DFT results

crystal, space group, system, theory, remark, result
Ni4Co8Pd3Pt, P3m1, -, GGA-PBEsol, -, D_calc 10.83 g/cc; average nearest-neighbor distance ⟨dNN⟩ 2.449 Å; unit-cell parameter a 5.140 Å; unit-cell parameter c 8.184 Å; mean separation ⟨d⟩ between palladium and its 12 closest neighbors 2.607 Å; mean separation ⟨d⟩ between platinum and its 12 closest neighbors 2.604 Å
Al2Ni2PtCoMn2, P-4m2, "molybdenum-for-manganese substitution (Mo_{Mn}), 1 in 8", GGA-PBEsol, -, DOS within ~0.4 eV of EF 0.582 states/eV per atom; spin polarization near the Fermi level 6.17 %; total magnetization of the cell 28.92 μB; largest local magnetic moment (spin contribution) 3.307 μB
In3SeF7, -, sheet, HISS, doubtful, electron affinity χ 3.72 eV
Al3Pd2Nb, P4/mmm, -, PET-OMat-S (machine-learned potential), -, stiffness matrix element C44 87.72 GPa; Hill-averaged Poisson ratio 0.322; longitudinal acoustic velocity (polycrystalline average) 5.666 km/s; transverse sound velocity vt of the polycrystalline aggregate 2.905 km/s; θD from elastic constants 390.1 K
In7P5As2, P1, -, r²SCAN, -, unit-cell parameter a 4.219 Å; b lattice parameter 9.424 Å; unit-cell parameter c 10.33 Å
AgCoRu6, P4/mmm, -, BEEF-vdW, -, DOS within ~0.4 eV of EF 1.362 states/eV per atom
BiSbS3, C2/m, "two-dimensional crystal, 1 layer", vdW-DF2, -, ionization potential (IP) 6.74 eV
WRb3O3F3, R3, "phosphorus-for-oxygen substitution (P_{O}), 1 in 9", M05-2X, -, calculated electronic gap between occupied and empty levels 3.862 eV; total magnetization of the cell 1 μB; largest local magnetic moment (spin contribution) 0.403 μB
ZnRh3La2Si4, P-4m2, "gold-for-rhodium substitution (Au_{Rh}) (5-fold site), 1 in 12", r²SCAN, -, substitution energy E_sub 0.64 eV
CoRu5Sc6, Immm, "neutral scandium vacancy (V_{Sc}) (next to 2 Co and 6 Ru), 24-atom cell", HSE, -, DOS within ~0.4 eV of EF 0.510 states/eV per atom
AuSe6Br2, P-1, "neutral gold self-interstitial (Au_{i}), 27-atom cell", HSE06+D3(BJ), "doubtful: the average over energy may be far from the value at the Fermi level itself, and can even change the other way", DOS within ~0.4 eV of EF 0.210 states/eV per atom
VCoNi3Si7, Amm2, "Sb substituting for Si (site 3 of 5), 1 in 14", r²SCAN, -, unit-cell parameter a 3.831 Å; b lattice parameter 7.723 Å; unit-cell parameter c 10.89 Å; mean distance between the dopant and its 4 nearest neighbours 2.431 Å; relative change in volume per atom 3.829 %
ScAg5, P4/mmm, -, r²SCAN, -, unit-cell parameter a 3.458 Å; unit-cell parameter c 9.090 Å
GaInBP3, Cm, -, r²SCAN, -, calculated min. direct gap 1.004 eV
BiSF, Pnma, "neutral hydrogen at an interstitial site (H_{i}), 24-atom cell, from the pure elements", vdW-DF2, doubtful: it includes the strain energy of another functional's geometry, formation enthalpy 1.57 eV
FeNb3Zr2, R-3m, "molybdenum-for-iron substitution (Mo_{Fe}), 1 in 4", vdW-DF-C09, doubtful: it includes the strain energy of another functional's geometry, substitution energy E_sub 0.19 eV